{"formula": "Cs2Mo3As3", "sg": "P-6m2", "xc": "HSE12s", "average DOS within approximately ±0.4 eV of the Fermi level [states/eV per atom]": 0.368}
{"formula": "tetragonal In3Ga2N5", "sg": "I-4m2, tetragonal", "case": "Sc_In (site 2 of 2), 1 in 15", "xc": "r2SCAN+D3(BJ)", "substitution energy E_sub [eV]": -3.51}
{"formula": "(110)-oriented tetragonal La4YSe5 surface", "sg": "I4/mmm, tetragonal", "case": "6.0 Å film", "xc": "DFT (r2SCAN)", "WF [eV]": 2.67}
{"formula": "monoclinic WSSe", "sg": "Pm, monoclinic", "case": "sheet, 2 layers", "xc": "rVV10", "remark": "doubtful", "CBM depth below vacuum [eV]": 4.02}